DFT results

Within r2SCAN meta-GGA, double perovskite Ba2YbRuO6 is found to have a net magnetic moment μ of 0.0 μB/atom.

U2Ir3Si5 [Ibam] was studied in r2SCAN meta-GGA, where its 6d orbital population per U atom (occupied states) equals 2.8, its centroid of the occupied U 6d PDOS (EF = 0) equals -3.61 eV, its 5f orbital population per U atom (occupied states) equals 3.0, its centroid of the occupied U 5f PDOS (EF = 0) equals -0.69 eV, its 5d orbital population per Ir atom (occupied states) equals 8.0 and its centroid of the occupied Ir 5d PDOS (EF = 0) equals -3.82 eV.

In3Ga4 [I4/mmm] was studied in r2SCAN meta-GGA, where its ε2^inter(3 eV) equals 4.3 and its ε2^inter(5 eV) equals 0.91.

Within r2SCAN meta-GGA, Na6GaP3 [P-1] is found to have an average QTAIM atomic volume of Na of 10.6 Å^3, an average QTAIM atomic volume of Ga of 20.2 Å^3 and an average QTAIM atomic volume of P of 47.4 Å^3.

Within r2SCAN meta-GGA, CaNi2Sn [P6_3/mmc] is found to have a reflectance at 450 nm of 43 %, a reflectance at 550 nm of 45 %, a reflectance at 633 nm of 46 % and a reflectance at 650 nm of 48 %.

NbHSeS [R3m] was studied in r2SCAN+rVV10 shifted to the HSE06 gap, where its RI (long-wavelength limit) equals 3.22, its electronic contribution to the dielectric constant equals 10.4, its index of refraction n for 589 nm light equals 3.61, its Δn (long-wavelength limit) equals 0.351, its birefringence Δn at 589 nm equals 0.503 and its energy at which direct absorption first reaches 1 per micrometre equals 2.65 eV.

Within r2SCAN meta-GGA, KZn4SbO7 [P63mc] is found to have an energy above hull (E_hull) of 0.0 meV/atom, a cohesive energy of 3.94 eV atom⁻¹, a density of 5.47 g/cm^3 and a formation enthalpy with spin-orbit coupling of -1.698 eV atom⁻¹.

Y10Si6B [P-31m] was studied in r2SCAN meta-GGA, where its net magnetization equals 0.015 T and its spin polarization P at the Fermi energy equals 21 %.

Mn2ScO6 [P-31m] was studied in r2SCAN+U, where its V/N equals 10 Å3/atom.

Y3RhGe3 [C2/m] was studied in r2SCAN meta-GGA, where its reflection dip wavelength λ_dip equals 630 nm and its R_min at the reflectivity dip equals 41 %.

Within r2SCAN+rVV10, LaCuSe2 [P2_1/c] is found to have a 5d orbital population per La atom (occupied states) of 1.8, a 4f orbital population per La atom (occupied states) of 0.2, an occupied La 4f band centre relative to the VBM of -2.00 eV, a 3d orbital population per Cu atom (occupied states) of 9.7, an occupied Cu 3d band centre relative to the VBM of -2.33 eV and a 4p orbital population per Se atom (occupied states) of 4.7.

BaAlGeF [P4/nmm] was studied in HSE06 hybrid DFT, where its calculated band gap equals 0.0 eV.